Calculated properties

- Si2CN4 (Aea2), Mo substituting for Si: r2SCAN meta-GGA net atomic charge of Mo from Bader analysis, defect charge state +2 2.42 e, net atomic charge of Mo from Bader analysis, defect charge state +1 2.22 e, net atomic charge of Mo from Bader analysis, defect charge state 0 2.00 e, net atomic charge of Mo from Bader analysis, defect charge state -1 1.72 e, net atomic charge of Mo from Bader analysis, defect charge state -3 1.62 e